Calculations on SiSn (Pm-3m) with r²SCAN yield a volume of 21.1 Å3/atom.